Simulation summary

the aqueous oxidation of the Ge-Ge bond of GeF3-GeH3 (a cluster model of germanium) by H2O2, 3 further explicit waters, etchant at 1 mol/L, multistep oxidation by ωB97M-V/SMD//B3LYP-D4 (remark: this method missed its lab check; B3LYP-D4 and ωB97M-V disagree, so the saddle may be misplaced; ωB97M-V's barriers for Ge and SiGe are far above those from measured etch rates) -> Gibbs energy barrier at 25 °C (largest rise from the reactants or any minimum reached first) 88.1 kJ/mol, log10 of the Eyring rate per bond in s⁻¹ (25 °C, 1 mol/L of etchant) -2.6, log10 of the second-order Eyring rate constant per bond in L mol⁻¹ s⁻¹ (25 °C, dilute limit) -2.6
HF2⁻-induced Si–Si cleavage of Si(SiH3)(OH)F-SiH3 in water (cluster model for Si), 3 additional explicit water molecules, 1 M etchant, associative pathway, not the lowest path found by r²SCAN-D4/SMD//B3LYP-D4 (remark: this method missed its lab check) -> Gibbs energy barrier at 25 °C (largest rise from the reactants or any minimum reached first) 56.9 kJ/mol
the aqueous cleavage of the B-O bond of B(OH)2-OSi(OH)3 (a cluster model of borosilicate glass) by water (helped by NH4⁺), 3 further explicit waters, etchant at 1 mol/L, associative path by r²SCAN-D4/SMD//B3LYP-D4 (remark: this method missed its lab check) -> Gibbs energy barrier at 25 °C (largest rise from the reactants or any minimum reached first) 51.6 kJ/mol, log10 of the Eyring rate per bond in s⁻¹ (25 °C, 1 mol/L of etchant) 3.7
aqueous cleavage of the Si-Si bond of SiH2(OH)-SiH2PH2 (a cluster model of phosphorus-doped silicon) by water, in pure water, 3 extra waters treated explicitly, associative pathway other than the most favorable one found by ωB97M-V/C-PCM//B3LYP-D4 (remark: this method missed its lab check) -> Gibbs energy barrier at 25 °C (largest rise from the reactants or any minimum reached first) 111.1 kJ/mol
reaction in which H2PO4⁻ helps water split the Si–N bond of the silicon nitride model fragment Si(NHSiH3)2(OH)-NHSiH3 in an aqueous medium, 3 additional explicit water molecules, 1 M etchant, associative mechanism by ωB97M-V/SMD//B3LYP-D4 (remark: this method missed its lab check; ωB97M-V's Si-N barriers are far below those from measured etch rates) -> Gibbs energy barrier at 25 °C (largest rise from the reactants or any minimum reached first) 75.9 kJ/mol, log10 of the Eyring rate per bond in s⁻¹ (25 °C, 1 mol/L of etchant) -0.5, log10 of the second-order Eyring rate constant per bond in L mol⁻¹ s⁻¹ (25 °C, dilute limit) -0.5
hydrolysis of the Si–H bond of the silicon cluster model Si(SiH3)(OH)2-H in water, +3 explicit H2O, pure H2O, associative by DLPNO-CCSD(T)/CBS//B3LYP-D4 plus ωB97M-V/SMD solvation (remark: this method missed its lab check) -> Gibbs energy barrier at 25 °C (largest rise from the reactants or any minimum reached first) 106.2 kJ/mol, log10 of the Eyring rate per bond in s⁻¹ (25 °C, in pure water) -5.8
aqueous cleavage of the Si-O bond of SiH(OH)2-OSiH3 (a cluster model of hydrogen silsesquioxane) by water (helped by H3PO4), 3 additional explicit water molecules, 1 M etchant, associative mechanism by ωB97M-V/C-PCM//B3LYP-D4 (remark: this method missed its lab check) -> Gibbs energy barrier at 25 °C (largest rise from the reactants or any minimum reached first) 83.8 kJ/mol, log10 of the Eyring rate per bond in s⁻¹ (25 °C, 1 mol/L of etchant) -1.9
cleavage of the Ge–Si bond by aqueous HF2⁻ in the GeHF2-SiH3 cluster model of SiGe, 3 additional explicit water molecules, 1 M etchant, associative pathway, not the lowest path found by ωB97M-V/SMD//B3LYP-D4 (remark: this method missed its lab check; rough, as a constrained structure stands in for a saddle; ωB97M-V's barriers for Ge and SiGe are far above those from measured etch rates) -> Gibbs energy barrier at 25 °C (largest rise from the reactants or any minimum reached first) 149.1 kJ/mol
HF2⁻-induced Ge–Ge cleavage of Ge(GeH3)2F-GeH3 in water (cluster model for Ge), 3 additional explicit water molecules, 1 M etchant, direct pathway without an adduct, not the lowest path found by ωB97M-V/SMD//B3LYP-D4 (remark: this method missed its lab check; ωB97M-V's barriers for Ge and SiGe are far above those from measured etch rates) -> Gibbs energy barrier at 25 °C (largest rise from the reactants or any minimum reached first) 134.9 kJ/mol
cleavage of the Si–Ge bond by aqueous HF2⁻ in the SiH2(OH)-GeH3 cluster model of SiGe, 3 additional explicit water molecules, 1 M etchant, associative mechanism by LC-ωPBE-D3(BJ)/SMD//B3LYP-D4 (remark: this method missed its lab check; ωB97M-V's barriers for Ge and SiGe are far above those from measured etch rates) -> Gibbs energy barrier at 25 °C (largest rise from the reactants or any minimum reached first) 68.6 kJ/mol, log10 of the Eyring rate per bond in s⁻¹ (25 °C, 1 mol/L of etchant) 0.8
oxidation of the In–As bond in In(OH)2(H2O)-AsH2 (a cluster model of InAs) by aqueous H2O2 in the presence of H3O⁺, extra explicit H2O: 3, etchant: 1 M and preassociated, oxidation: multistep by LC-ωPBE-D3(BJ)/SMD//B3LYP-D4 (remark: this method missed its lab check; B3LYP-D4 and ωB97M-V disagree, so the saddle may be misplaced; the metal has fewer neighbors than in many solids, so may react far more easily than its film; the metal may hold too few waters; ωB97M-V's barriers on metals are below measured ones) -> Gibbs energy barrier at 25 °C (largest rise from the reactants or any minimum reached first, even off the path) 138.4 kJ/mol, log10 of the Eyring rate per bond in s⁻¹ (25 °C, 1 mol/L of preassociated etchant) -11.4
Si-H bond cleavage in Si(SiH3)F2-H (Si cluster model) by aqueous F⁻, 3 additional explicit water molecules, 1 M etchant, associative mechanism by ωB97M-V/C-PCM//B3LYP-D4 (remark: this method missed its lab check) -> Gibbs energy barrier at 25 °C (largest rise from the reactants or any minimum reached first, even off the path) 89.8 kJ/mol, log10 of the Eyring rate per bond in s⁻¹ (25 °C, 1 mol/L of etchant) -2.9